DFT results

Calculations on monoclinic HfCu2Cs2Se4 in C2 with MACE-MPA-0+D3(BJ) (machine-learned potential) yield a bulk modulus of 26 GPa.

With PET-OMat-S (machine-learned potential), we obtain for PdMn2B in Cmcm (remark: not the ground state) a bulk modulus of 168 GPa.

Calculations on trigonal ordered Ta0.5Nb0.5Co2 in P-3m1 (P-3m1 order with 62% unlike pairs) with MACE-MPA-0 (machine-learned potential) yield a bulk modulus of 216 GPa.

Calculations on cubic Mo5Zr3 in Im-3m with DFT (r2SCAN) yield a bulk modulus of 179 GPa.

Calculations on monoclinic AlBa2GeP in P21/m with PET-OMat-S (machine-learned potential) yield a bulk modulus of 27 GPa.

With DFT (r2SCAN), we obtain for tetragonal Pd6InTe in P4/mmm a bulk modulus of 154 GPa.

With DFT (PBEsol), we obtain for orthorhombic CoIr2Nb in Ama2 a bulk modulus of 314 GPa.

Calculations on cubic SnRu2Zr in Fm-3m with DFT-LDA yield a bulk modulus of 224 GPa.

Calculations on orthorhombic sodium tetraselenophosphate in Pmn21 with PET-MAD-S 1.6 (machine-learned potential) yield a bulk modulus of 22 GPa.

Calculations on orthorhombic ordered Ge0.5Si0.5O2 in Cmmm with rigid-ion Morse (force field) yield a bulk modulus of 295 GPa.

With hybrid DFT (HSE06), we obtain for cubic Pt3Nb in Pm-3m a bulk modulus of 276 GPa.

With DFT (r2SCAN), we obtain for cubic GaMn2S4 in Fd-3m (remark: not the ground state) a bulk modulus of 85 GPa.